Formula, Space group, Case, Functional, Remark, Result
hexagonal Ag3Al2La, No. 191, r2SCAN lattice parameters and atomic positions, LAK + Boltzmann transport with a constant relaxation time, the same calculation in r2SCAN missed its lab check on Hall coefficients for a constant mean free path, "normal Hall coefficient at 295 K (low field along a, negative for n-type conduction) 0.170 ×10⁻¹⁰ m³/C; ordinary weak-field Hall coefficient at 295 K with the field along the c axis (negative for electron-like carriers) 5.17 ×10⁻¹⁰ m³/C; direction-averaged initial slope dρ_H/dB of the ordinary Hall resistivity at 295 K (negative if electron-like) 1.84 ×10⁻¹⁰ m³/C"
H-covered Si(110), -, "reaction SiHCl3(g) + H* → SiHCl2* + HCl(g) (exchange with a surface group; the two bonds swap partners) at a surface Si atom, 1.25 nm² slab cell", ωB97M-V//r2SCAN+rVV10, not checked against measurements, "activation barrier from the adsorbed state 2.81 eV; TS energy vs. separated reactants 2.48 eV; reverse activation energy from the adsorbed products 1.92 eV; energetic span of the reaction path, desorption included (largest rise from any state to a later one) 2.81 eV"
"H–Sr pair (neutral atoms, isolated)", -, "lowest electronic state found, head-on collision, vs. center-of-mass energy", scalar-relativistic Hartree-Fock, not checked against measurements, minimum internuclear distance at a collision energy of 1 eV 1.514 Å; minimum internuclear distance at a collision energy of 3 eV 1.359 Å; minimum internuclear distance at a collision energy of 10 eV 1.074 Å; minimum internuclear distance at a collision energy of 30 eV 0.782 Å; minimum internuclear distance at a collision energy of 100 eV 0.519 Å; minimum internuclear distance at a collision energy of 300 eV 0.3211 Å
gas-phase dissociative electron attachment e⁻ + AlH3(OMe2) → AlH2(OMe2) + H⁻, -, -, CCSD(T)//ωB97X-D3(BJ), not checked against measurements, thermodynamic threshold energy at 0 K 3.02 eV
bare monoclinic ZrO2(-111), -, "surface O atom (bonded to 2 Zr, and to C of the adsorbate; 0.1 Å above the adsorbate-free surface's top heavy atom) beside intact adsorbed hexafluoroacetylacetone (enol), coverage 0.75 per nm²", r2SCAN on r2SCAN+rVV10 geometries, "at best metastable, as a reacted form is lower", initial-state Bader charge of O (no core hole) -1.26 e; atoms-in-molecules (AIM) charge on O with the core vacancy present and its charge counted -0.75 e
gaseous LuI, -, name: lutetium monoiodide, r2SCAN-D4//ωB97X-D3(BJ), "not checked against measurements; includes a large, rough spin-orbit shift; probably a little low, as the bonds to iodine come out too short", EA (vertical) 0.62 eV
"Si0.5Ge0.5(100)-(2×1), with one H on each dimer atom, after adsorbing 4.9 HF per nm²", -, lateral cell area of 1.23 nm², r2SCAN+rVV10, "a rebuilt layer, which a real surface needn't reach; one random arrangement of the alloy; this method missed its lab check on level shifts", E_HOMO of the slab (vs. vacuum level) -5.56 eV; absolute conduction band edge energy of the slab (vacuum scale) -3.89 eV
"silicon-rich a-SiN:H ([H] = 13 at.%, cell composition Si52N56H16)", -, "reaction Si-N + H2O → Si-OH + H-N of one molecule with one Si-N bond, one site selected for a low TS, d(Si–N) = 1.78 Å, neighbors: 3 N + 1 Si (attacked Si), 3 Si (leaving N), ∠Si–N–Si = 103°, 113° from this bond", PBE0-D3(BJ) on r2SCAN+rVV10 geometries, "barely checked against measurements; the glass is a bond-switching model; probably about 0.2 eV too low, to judge by coupled cluster on molecules", reaction barrier measured from the free molecule and the empty glass -0.15 eV; transition-state energy above the molecule's lowest state beside the bond 0.43 eV
substitutional N at the O site in a-InGaZnO with In:Ga:Zn = 2:1:2, -, "charge +1, as N bonded to an O, with O bonded to Zn at 2.00 Å, In at 2.34 Å, and N bonded to Ga at 1.88 Å, Ga at 1.96 Å, Zn at 2.05 Å", r2SCAN meta-GGA, a learned potential made the glass, d(O–N) 1.532 Å; harmonic frequency of the defect's highest localized mode with the host clamped 756 cm^-1; Bader charge on that O atom -0.88 e; Bader charge on that N atom -0.94 e
the aqueous cleavage of the W-O bond of WO2(OH)-OWO2OH (a cluster model of WO3) by HCl, -, "3 further explicit waters, etchant at 1 mol/L, its parts already together, a path on which the metal first binds the new group", ωB97M-V/SMD//B3LYP-D4, "this method missed its lab check; includes the metal's uptake of water; the metal may hold too few waters; forms with a further bridge, which can be much lower, were left out", "Gibbs free energy of the reactant complex relative to the separated reactants at 25 °C -23.8 kJ/mol; free energy of the W–Cl bond-forming transition state TS1 relative to the isolated reactants at 25 °C -18.8 kJ/mol; free energy of intermediate 1 (bond not yet cleaved, new ligand other than water bound to the metal) at 25 °C with respect to the separated reactants -37.1 kJ/mol; relative free energy of the second transition structure (H transfer) at 25 °C, with the sum of the isolated reactants set to zero 2.7 kJ/mol; ΔG of the second intermediate vs. separated reactants (bond intact, new ligand other than H2O on the metal, 25 °C) -12.6 kJ/mol; ΔGPC relative to isolated reactants (T = 25 °C) 19.7 kJ/mol"
CH3-functionalized α-cristobalite SiO2(101) with 4.9 Si–CH3 sites/nm², -, "Cl atom (bonded to Al; one of 3 alike) of intact adsorbed AlCl3, surface coverage 0.61 nm⁻²", HSE06 ΔSCF on r2SCAN+rVV10 geometries, "its lab check passed, but had no case like this", "EB(Cl 2p3/2) (adsorbate-free surface E_vac = 0, calibrated to one experimental line) 203.93 eV"
CsCl-type RuSi, Pm-3m, r2SCAN structure, GGA-PBEsol, -, Fermi velocity averaged over the Fermi surface 11.4 ×10⁵ m/s
tetragonal (P42/nmc) Hf0.5Zr0.5O2 with Ce on 9.38% of the cation sites, -, "stress-free, one quasi-random Zr15Hf14Ce3O64 cell", r2SCAN+rVV10, -, density ρ 8.134 g/cm3; effective phonon frequency of the polar modes 190 cm^-1
"vacancy-compensated Y-doped Hf0.5Zr0.5O2 (monoclinic, P21/c) with 12.5% Y on cation sites and 3.12% vacancies on O sites", -, "0 GPa, Hf14Zr14Y4O62 quasirandom supercell, single configuration", DFT-LDA, not checked against measurements, pseudocubic short-axis length 5.117 Å; intermediate pseudocubic lattice constant 5.170 Å; longest cell edge in the pseudocubic setting 5.262 Å
clean GaAs(110) surface, -, "Cl atom (bonded to Ga of the surface) of the adsorbed product of the step HfCl4 → HfCl3* + Cl*, surface coverage 0.74 nm⁻²", r2SCAN on r2SCAN+rVV10 geometries, the product may have lower forms, initial-state Bader charge of Cl (no core hole) -0.62 e; atoms-in-molecules (AIM) charge on Cl with the core vacancy present and its charge counted 0.05 e; Bader electron gain ΔN of the adsorbate in response to core ionization (overestimates the transferred charge) 0.25
bare Cu(111), -, "reaction RuCpEt(CO)2 → Ru(C5H5)(CO)2* + Et* (RuCpEt(CO)2 = dicarbonyl(cyclopentadienyl)(ethyl)ruthenium), 0.88 nm² cell", RPBE//r2SCAN+rVV10, r2SCAN+rVV10 missed its lab check on barriers; a lower path may exist; the saddle may be that of another motion, Ea from the adsorbed state 1.26 eV; apparent activation energy relative to the separated reactants 1.73 eV